{"compound": "GaP (gallium(III) phosphide)", "system": "substitutional S on the P site next to substitutional N on the P site (S_P–N_P), charge 0, spin 1/2, about Cs symmetry, nucleus: P with 4 Ga at 2.35 to 2.43 Å, 2.43 Å from the atom with the most spin, mean of 2 alike", "method": "DD-PBE0 on HSE06 geometries", "remark": "this charge is never the stable one; the isotropic part lacks core polarization", "isotropic component of the phosphorus-31 hyperfine tensor [MHz]": 102, "anisotropic part of the ³¹P hyperfine tensor, (A∥ − a_iso)/2 [MHz]": 11.0}